First-principles data

HSE06 on r²SCAN geometries run on InGaZnO4 in a low-density amorphous state at 4.75 g/cm³, In atom (neighbours O at 1.98, 2.03, 2.09 and 2.21 Å; nearest metal Zn at 2.91 Å; 2.33 Å from the defect) at an O vacancy (charge +1; the missing O was bonded to 2 In and 1 Ga; nearest metals Ga at 1.7 Å, In at 2.0 Å, In at 2.3 Å, Ga at 3.3 Å and Zn at 3.8 Å) (remark: not checked against measurements; a learned potential made the glass; this method's Ga and In couplings were 30 to 70% too small in two measured radicals; the isotropic part lacks core polarization; this form is never the stable one in HSE06) finished: isotropic ¹¹⁵In hyperfine coupling = 88.0 MHz, principal ¹¹⁵In hyperfine value (smallest in size) = 79.0 MHz, principal ¹¹⁵In hyperfine value (middle in size) = 83.0 MHz, principal ¹¹⁵In hyperfine value (largest in size) = 102 MHz